NiSr3O4 (No. 12) / r2SCAN+U / V/N: 15 Å³ per atom
VTiNd2O6 (No. 12) / r²SCAN / V/N: 12 Å³ per atom
Os7Hg6LiO24 (No. 2) / r2SCAN+rVV10 / V/N: 12 Å³ per atom
BaSrTiF6 (P21/m) / r2SCAN+U / V/N: 16 Å³ per atom
Ga6Se (No. 57) / r²SCAN / V/N: 25 Å³ per atom
CrFeAl (P4/nmm) / r²SCAN / V/N: 13 Å³ per atom
ScZn2LiS4 (No. 156) / r2SCAN+rVV10 / V/N: 19 Å³ per atom
Sc2SrSiO6 (No. 14) / r²SCAN / V/N: 13 Å³ per atom
TaRuHfO7 (No. 9) / r2SCAN+rVV10 / V/N: 12 Å³ per atom
TiGaSc2O5 (No. 2) / r2SCAN+U / V/N: 12 Å³ per atom
MoYBO6 (No. 4) / r²SCAN / V/N: 12 Å³ per atom
Zn4SiN4 (No. 63) / r²SCAN / V/N: 11 Å³ per atom
TiW2O6 (Cmmm) / r2SCAN+U / V/N: 12 Å³ per atom
Ni2FeInMo2O8 (Pmma) / r2SCAN+U / V/N: 12 Å³ per atom
Fe5Mn3B4 (No. 65) / r²SCAN / V/N: 9 Å³ per atom
infinite-layer CuCaO2 / HSE / V/N: 12 Å³ per atom